Simulation summary

| Formula | Case | Functional | Remark | Result |
|---|---|---|---|---|
| amorphous In-Ga oxide (In:Ga = 1:1) | O atom (bonded to 3 Ga at 1.85 to 2.05 Å), defect-free, quenched sample 7 | r2SCAN with semicore states | such values missed their lab check; a learned potential made the glass | ¹⁷O NMR quadrupolar coupling parameter C_Q 5.19 MHz |
| amorphous phase of In-Ga-Zn-O with 1:2:1 cation stoichiometry | O atom (bonded to 2 Ga and 1 Zn; 3.37 Å from the defect) at an O vacancy holding one H (charge -1; as H on metal; the missing O was bonded to 2 Ga and 1 Zn; nearest metals Ga at 1.4 Å, Ga at 2.1 Å, Zn at 2.6 Å, Ga at 2.9 Å and Ga at 3.1 Å) | DFT-r2SCAN | such values missed their lab check; a learned potential made the glass; it may ionize in a larger cell; metals trap two of the electrons, and in HSE06 such forms are almost never as stable as charge +1 | ¹⁷O NMR quadrupolar coupling parameter C_Q 5.56 MHz; η_Q 0.48 |
| amorphous indium-gallium oxide (2:1 In:Ga) | O atom (bonded to 3 In; 2.44 Å from the defect) at an O vacancy (charge +2; the missing O was bonded to 2 In and 1 Ga; nearest metals Ga at 1.9 Å, In at 2.5 Å, In at 2.8 Å, In at 3.2 Å and In at 3.6 Å) | DFT-r2SCAN | such values missed their lab check; a learned potential made the glass; includes a lasting rearrangement of the glass | ¹⁷O NMR quadrupolar coupling parameter C_Q 3.12 MHz; η_Q 0.70 |
| amorphous phase of In-Ga-Zn-O with 2:1:2 cation stoichiometry | O atom (bonded to 2 In and 2 Zn; 2.92 Å from the defect) at interstitial H (charge +1; as a hydroxyl; nearest metals Zn at 2.4 Å, Zn at 2.5 Å, Zn at 2.5 Å, In at 2.6 Å and In at 3.0 Å) | DFT-r2SCAN | such values missed their lab check; a learned potential made the glass; includes a lasting rearrangement of the glass | ¹⁷O NMR quadrupolar coupling parameter C_Q 1.97 MHz; η_Q 0.86 |
| amorphous indium-zinc oxide (1:5 In:Zn) | O atom (bonded to 1 In and 3 Zn; 3.58 Å from the defect) at interstitial H (charge +1; as a hydroxyl; nearest metals Zn at 2.2 Å, Zn at 2.3 Å, Zn at 2.4 Å, Zn at 2.5 Å and Zn at 2.6 Å) | HSE06 on r2SCAN geometries | such values missed their lab check; a learned potential made the glass | ¹⁷O NMR quadrupolar coupling parameter C_Q -3.06 MHz |
| amorphous gallium-zinc oxide (1:1 Ga:Zn) | O atom (neighbours Ga at 1.86 Å (which has 3 O), Ga at 1.91 Å (4 O), Zn at 1.98 Å (4 O); 2.84 Å from the defect) at an O vacancy holding one H (charge -1; as H on metal; the missing O was bonded to 1 Ga and 3 Zn; nearest metals Ga at 1.8 Å, Zn at 2.6 Å, Zn at 2.6 Å, Zn at 2.7 Å and Ga at 2.8 Å) | LAK on r2SCAN geometries | such values missed their lab check; a learned potential made the glass; metals trap two of the electrons; includes a lasting rearrangement of the glass | ¹⁷O NMR quadrupolar coupling parameter C_Q 5.36 MHz; η_Q 0.50 |
| amorphous phase of In-Ga-Zn-O with 3:2:1 cation stoichiometry | O atom (bonded to 3 In at 2.09 to 2.14 Å), pristine structure from quench run 4 | r2SCAN with semicore states | such values missed their lab check; a learned potential made the glass | ¹⁷O NMR quadrupolar coupling parameter C_Q 4.77 MHz |
| amorphous Ga-Zn oxide (Ga:Zn = 1:2) | O atom (bonded to 1 Ga and 3 Zn at 1.91 to 2.06 Å), defect-free, quenched sample 6 | LAK on r2SCAN geometries | such values missed their lab check; a learned potential made the glass; the sign means little, as η is near 1 | ¹⁷O NMR quadrupolar coupling parameter C_Q 1.58 MHz |
| amorphous indium-zinc oxide (5:1 In:Zn) | O atom (neighbours In at 2.01 Å (which has 6 O), In at 2.12 Å (6 O), In at 2.16 Å (5 O); 2.68 Å from the defect) at interstitial H (charge -1; as H on metal; nearest metals In at 1.8 Å, Zn at 1.9 Å, In at 2.8 Å, Zn at 2.9 Å and In at 2.9 Å) | DFT-r2SCAN | such values missed their lab check; a learned potential made the glass; usually not the lowest form at this charge | ¹⁷O NMR quadrupolar coupling parameter C_Q 3.10 MHz; η_Q 0.59 |
| amorphous gallium-zinc oxide (2:1 Ga:Zn) | O atom (bonded to 3 Ga; 3.21 Å from the defect) at interstitial H (charge +1; as a hydroxyl; nearest metals Zn at 2.4 Å, Ga at 2.5 Å, Ga at 2.8 Å, Ga at 2.8 Å and Ga at 2.9 Å) | DFT-r2SCAN | such values missed their lab check; a learned potential made the glass; includes a lasting rearrangement of the glass | ¹⁷O NMR quadrupolar coupling parameter C_Q 5.22 MHz; η_Q 0.30 |
| amorphous In-Ga-Zn oxide (In:Ga:Zn = 10:1:1) | O atom (bonded to 3 In and 1 Zn; 3.16 Å from the defect) at an O vacancy (charge +2; the missing O was bonded to 2 In and 1 Zn; nearest metals In at 2.4 Å, Zn at 2.5 Å, In at 2.6 Å, In at 3.3 Å and In at 3.6 Å) | DFT-r2SCAN | such values missed their lab check; a learned potential made the glass; the structure isn't a minimum in HSE06; includes a lasting rearrangement of the glass | ¹⁷O NMR quadrupolar coupling parameter C_Q -3.86 MHz; η_Q 0.42 |
| Ga2O3 in the amorphous phase | O atom (bonded to 3 Ga; 3.21 Å from the defect) at an O vacancy (charge +2; the missing O was bonded to 3 Ga; nearest metals Ga at 1.6 Å, Ga at 2.1 Å, Ga at 2.2 Å, Ga at 3.1 Å and Ga at 3.3 Å) | DFT-r2SCAN | such values missed their lab check; a learned potential made the glass; includes a lasting rearrangement of the glass | ¹⁷O NMR quadrupolar coupling parameter C_Q 5.61 MHz; η_Q 0.39 |
| amorphous In-Ga-Zn oxide (In:Ga:Zn = 5:1:3) | O atom (bonded to 3 In and 1 Zn; 2.70 Å from the defect) at an O vacancy holding one H (charge -1; as H on metal; the missing O was bonded to 3 In and 1 Zn; nearest metals In at 1.6 Å, In at 2.0 Å, Zn at 2.1 Å, In at 2.7 Å and In at 3.4 Å) | HSE06 on r2SCAN geometries | such values missed their lab check; a learned potential made the glass; it may ionize in a larger cell; metals trap two of the electrons, and in HSE06 such forms are almost never as stable as charge +1; the sign means little, as η is near 1 | ¹⁷O NMR quadrupolar coupling parameter C_Q 2.77 MHz |
| amorphous In-Ga-Zn oxide (In:Ga:Zn = 1:3:6) | O atom (bonded to 1 In, 2 Ga and 1 Zn; 3.72 Å from the defect) at interstitial H (charge -1; as a hydroxyl; nearest metals Zn at 2.5 Å, Ga at 2.5 Å, Zn at 2.5 Å, Ga at 2.7 Å and Zn at 3.0 Å) | HSE06 on r2SCAN geometries | such values missed their lab check; a learned potential made the glass; metals trap two of the electrons, and in HSE06 such forms are almost never as stable as charge +1; includes a lasting rearrangement of the glass; the sign means little, as η is near 1 | ¹⁷O NMR quadrupolar coupling parameter C_Q 3.73 MHz |
| amorphous phase of In-Ga-Zn-O with 2:3:1 cation stoichiometry | O atom (bonded to 2 In and 1 Zn; 3.25 Å from the defect) at an O vacancy with one H 6.0 Å away (charge -1; as H on metal; the missing O was bonded to 1 In and 2 Ga; the metals nearest to the vacant site are In at 2.0 Å, Zn at 2.3 Å, Ga at 2.5 Å, Ga at 3.0 Å and In at 3.1 Å) | HSE06 on r2SCAN geometries | such values missed their lab check; a learned potential made the glass; it may ionize in a larger cell; metals trap two of the electrons, and in HSE06 such forms are almost never as stable as charge +1 | ¹⁷O NMR quadrupolar coupling parameter C_Q 5.47 MHz |
| amorphous gallium-zinc oxide (5:1 Ga:Zn) | O atom (bonded to 4 Ga; 2.93 Å from the defect) at an O vacancy (charge 0; the missing O was bonded to 3 Ga; nearest metals Ga at 1.2 Å, Ga at 1.7 Å, Ga at 2.6 Å, Ga at 3.1 Å and Ga at 3.1 Å) | HSE06 on r2SCAN geometries | such values missed their lab check; a learned potential made the glass; includes a lasting rearrangement of the glass | ¹⁷O NMR quadrupolar coupling parameter C_Q 2.56 MHz |
| amorphous indium-gallium oxide (1:2 In:Ga) | O atom (of a hydroxyl; neighbours Ga at 2.06 Å (which has 6 O), Ga at 2.08 Å (4 O), In at 2.23 Å (6 O); H at 1.034 Å; 1.03 Å from the defect) at interstitial H (charge -1; as a hydroxyl; nearest metals In at 2.5 Å, In at 2.5 Å, Ga at 2.5 Å, Ga at 2.6 Å and In at 2.6 Å) | DFT-r2SCAN | such values missed their lab check; a learned potential made the glass; metals trap two of the electrons, and in HSE06 such forms are almost never as stable as charge +1 | ¹⁷O NMR quadrupolar coupling parameter C_Q -2.45 MHz; η_Q 0.88 |
| amorphous phase of In-Ga-Zn-O with 1:4:1 cation stoichiometry | O atom (bonded to 1 In and 2 Ga at 1.85 to 2.14 Å), pristine structure from quench run 5 | r2SCAN with semicore states | such values missed their lab check; a learned potential made the glass | ¹⁷O NMR quadrupolar coupling parameter C_Q 5.75 MHz |
| amorphous indium-gallium oxide (1:5 In:Ga) | O atom (bonded to 3 Ga; to 1 In and 3 Ga without the defect; 3.93 Å from the defect) at an O vacancy (charge +2; the missing O was bonded to 1 In and 2 Ga; nearest metals Ga at 2.5 Å, In at 2.7 Å, In at 3.4 Å, Ga at 3.6 Å and Ga at 3.7 Å) | LAK on r2SCAN geometries | such values missed their lab check; a learned potential made the glass; includes a lasting rearrangement of the glass | ¹⁷O NMR quadrupolar coupling parameter C_Q 5.11 MHz |
| amorphous indium-zinc oxide (2:1 In:Zn) | O atom (bonded to 2 In and 2 Zn; 3.15 Å from the defect) at an O vacancy holding one H (charge -1; as H on metal; the missing O was bonded to 4 In; nearest metals In at 1.7 Å, In at 2.4 Å, In at 2.5 Å, In at 2.5 Å and Zn at 2.8 Å) | DFT-r2SCAN | such values missed their lab check; a learned potential made the glass; it may ionize in a larger cell; metals trap two of the electrons, and in HSE06 such forms are almost never as stable as charge +1; includes a lasting rearrangement of the glass | ¹⁷O NMR quadrupolar coupling parameter C_Q 1.19 MHz; η_Q 0.76 |
| amorphous indium-zinc oxide (1:2 In:Zn) | O atom (bonded to 1 In and 2 Zn at 1.92 to 2.07 Å), pristine structure from quench run 3 | LAK on r2SCAN geometries | such values missed their lab check; a learned potential made the glass | ¹⁷O NMR quadrupolar coupling parameter C_Q 4.16 MHz |
| In2O3 in the amorphous phase | O atom (bonded to 4 In; 3.12 Å from the defect) at interstitial H (charge +1; as a hydroxyl; nearest metals In at 2.5 Å, In at 2.6 Å, In at 2.7 Å, In at 2.8 Å and In at 3.0 Å) | HSE06 on r2SCAN geometries | such values missed their lab check; a learned potential made the glass | ¹⁷O NMR quadrupolar coupling parameter C_Q 2.09 MHz |
| amorphous phase of In-Ga-Zn-O with 3:1:1 cation stoichiometry | O atom (bonded to 1 In and 2 Ga; to 2 In and 2 Ga without the defect; 3.61 Å from the defect) at an O vacancy (charge +2; the missing O was bonded to 2 In and 2 Zn; nearest metals Zn at 2.2 Å, In at 2.5 Å, Zn at 2.6 Å, In at 2.7 Å and Zn at 3.6 Å) | HSE06 on r2SCAN geometries | such values missed their lab check; a learned potential made the glass | ¹⁷O NMR quadrupolar coupling parameter C_Q 5.06 MHz |
| amorphous Ga-Zn oxide (Ga:Zn = 1:5) | O atom (bonded to 4 Zn at 1.97 to 1.98 Å), defect-free, quenched sample 7 | LAK on r2SCAN geometries | such values missed their lab check; a learned potential made the glass | ¹⁷O NMR quadrupolar coupling parameter C_Q -1.70 MHz |
| low-density amorphous InGaZnO4 (5.53 g/cm³) | O atom (bonded to 1 Ga and 2 Zn; to 1 Ga and 3 Zn without the defect; 1.83 Å from the defect) at interstitial H (charge +1; as a hydroxyl; nearest metals Ga at 2.3 Å, Zn at 2.4 Å, Zn at 2.5 Å, Zn at 2.5 Å and Ga at 2.9 Å) | LAK on r2SCAN geometries | such values missed their lab check; a learned potential made the glass | ¹⁷O NMR quadrupolar coupling parameter C_Q 4.65 MHz |
| amorphous phase of In-Ga-Zn-O with 5:1:6 cation stoichiometry | O atom (bonded to 2 In and 2 Zn; 3.61 Å from the defect) at an O vacancy holding one H (charge +1; as H on metal; the missing O was bonded to 2 In and 2 Zn; nearest metals Zn at 1.7 Å, In at 2.0 Å, In at 2.6 Å, Zn at 2.8 Å and Zn at 3.0 Å) | HSE06 on r2SCAN geometries | such values missed their lab check; a learned potential made the glass | ¹⁷O NMR quadrupolar coupling parameter C_Q 2.04 MHz |
| amorphous phase of In-Ga-Zn-O with 4:1:1 cation stoichiometry | O atom (bonded to 4 In; 2.95 Å from the defect) at an O vacancy (charge 0; the missing O was bonded to 3 In; nearest metals In at 1.7 Å, In at 2.1 Å, In at 2.5 Å, In at 3.1 Å and In at 3.1 Å) | LAK on r2SCAN geometries | such values missed their lab check; a learned potential made the glass; it may ionize in a larger cell; the sign means little, as η is near 1 | ¹⁷O NMR quadrupolar coupling parameter C_Q -1.95 MHz |
| amorphous phase of In-Ga-Zn-O with 1:1:2 cation stoichiometry | O atom (bonded to 3 In and 1 Zn; 3.50 Å from the defect) at an O vacancy with one H 4.8 Å away (charge -1; as H on metal; the missing O was bonded to 1 In and 2 Zn; the metals nearest to the vacant site are In at 1.4 Å, Zn at 2.0 Å, Zn at 2.5 Å, Zn at 3.1 Å and Zn at 3.3 Å) | HSE06 on r2SCAN geometries | such values missed their lab check; a learned potential made the glass; metals trap two of the electrons, and in HSE06 such forms are almost never as stable as charge +1 | ¹⁷O NMR quadrupolar coupling parameter C_Q -2.37 MHz |
| amorphous phase of In-Ga-Zn-O with 2:1:1 cation stoichiometry | O atom (bonded to 1 In and 2 Ga; 3.84 Å from the defect) at interstitial H (charge +1; as a hydroxyl; nearest metals Ga at 2.3 Å, In at 2.6 Å, In at 2.8 Å, Ga at 3.1 Å and In at 3.2 Å) | DFT-r2SCAN | such values missed their lab check; a learned potential made the glass; includes a lasting rearrangement of the glass | ¹⁷O NMR quadrupolar coupling parameter C_Q 6.05 MHz; η_Q 0.64 |
| amorphous In-Ga-Zn oxide (In:Ga:Zn = 2:1:3) | O atom (bonded to 3 In and 1 Ga; 2.73 Å from the defect) at an O vacancy holding one H (charge +1; as H on metal; the missing O was bonded to 2 In, 1 Ga and 1 Zn; nearest metals Ga at 1.7 Å, In at 2.2 Å, In at 2.5 Å, Zn at 2.5 Å and Ga at 3.2 Å) | HSE06 on r2SCAN geometries | such values missed their lab check; a learned potential made the glass | ¹⁷O NMR quadrupolar coupling parameter C_Q 3.92 MHz |